Computed values

(101)-oriented α-cristobalite SiO2 with a single-silanol surface concentration of 4.9 × 10¹⁴ cm⁻², surface O atom (bonded to H and Si, and to Hf of the adsorbate; level with the adsorbate-free surface's top heavy atom) beside the adsorbed product of the step Hf-O-H* + SiMe3(NMe2) → Hf-O-SiMe3* + HNMe2 (earlier: HfCl4 binds at O-H and loses Cl as HCl, then H2O replaces the grafted group's Cl with OH, releasing HCl (three times)), coverage 0.61 per nm²; PBEsol ΔSCF on r2SCAN+rVV10 geometries (remark: its lab check passed, but had no case like this; the product may have lower forms); core-level O 1s binding energy (from the vacuum level of the adsorbate-free surface, calibrated to one measured line): 539.48 eV; core-level O 1s binding-energy shift (relative to the substrate's own line): 1.54 eV